Simulation summary

Compound	Functional	Remark	E_seg relative to the most stable bulk Ir site (negative = bound) [eV]
C diffusion along the Σ3(111)[1-10] symmetric tilt GB in fcc Ir	RPBE	the same calculation in r2SCAN missed its lab check	0.01